First-principles data

tantalum replacing one molybdenum atom 1.2 Å beneath the silicon-terminated (10-11) face of hexagonal MoSi2; rev-vdW-DF2; shortest Ta–Mo distance: 3.21 Å